DFT results

Sr3Co2O6 in I4/mmm, no. 139
functional: PET-OMat-S (machine-learned potential)
C44: 49.48 GPa
ν_VRH: 0.282
longitudinal sound velocity v_l (polycrystalline): 5.177 km s⁻¹
polycrystalline transverse sound velocity: 2.853 km s⁻¹
Debye temperature (elastic): 394.2 K

LuOI (lutetium oxyiodide) in P4/nmm, no. 129
functional: r2SCAN+D3(BJ)
theoretical energy gap: 3.70 eV

PtCu2Zn3 in P4/mmm, no. 123
functional: PBEsol
wavenumber of the lowest-lying optical phonon at the Brillouin zone centre (negative if imaginary): 77.26 1/cm

ordered BeCd0.5Zn0.5Se2 in R3m, no. 160
functional: PBEsol
wavenumber of the lowest-lying optical phonon at the Brillouin zone centre (negative if imaginary): 37.56 1/cm
mean electronic dielectric constant ε_∞: 6.886
direction-averaged n(0): 2.624
extraordinary minus ordinary refractive index: 0.082

InGa2BAs3P in Cm
functional: r2SCAN
cell volume per atom: 21.0 Å³/atom

In3Al4Sb7 in R3m, no. 160
functional: r2SCAN+D3(BJ)-ATM
remark: doubtful
CBM effective mass: 0.08 m_e

cubic gallium nitride, at 12 GPa
functional: HSEsol
theoretical energy gap: 3.54 eV
lab value: GaN (cubic, F-43m) at ambient pressure: band gap 3.3 eV

Si2ClF5 in I4mm, no. 107
functional: PBEsol
remark: doubtful
cell volume per atom: 20.9 Å³/atom

In2S2Se in Imm2, no. 44
functional: PBEsol
cell volume per atom: 26.6 Å³/atom

PbSnSTe in C2/m, no. 12
functional: r2SCAN
remark: without LO-TO splitting
highest phonon wavenumber at q = 0 (without LO–TO splitting): 167 1/cm

ordered Ga0.75Al0.25P0.25As0.75 in Pmm2, no. 25, ε_[010] = +0.75%, uniaxial
functional: PBEsol+D3
strain energy E_s: 0.441 meV/atom
uniaxial stress σ (positive in tension): 0.843 GPa

BaAg5 in F-43m, no. 216
functional: PET-OMat-S (machine-learned potential)
bulk elastic modulus: 53 GPa

HfS (hafnium monosulfide) in P63mc, no. 186
functional: HSE06
remark: doubtful: it includes the strain energy of another functional's geometry
ΔE (vs. P-6m2 phase): 588.2 meV/atom

KLiMgTe2 in I-4m2
functional: WC
theoretical energy gap: 2.14 eV

MgIn2TiO6 in R3, no. 146
functional: HSE06
theoretical density: 5.827 g/cm^3
mean nearest-neighbour distance: 1.991 angstrom
cell parameter a: 5.279 angstrom
c: 14.09 angstrom
In-site bond length averaged over the 6 nearest neighbours: 2.182 angstrom

Cd5ZnS5Se in P3m1, no. 156
functional: PBEsol
Debye temperature (elastic): 224.3 K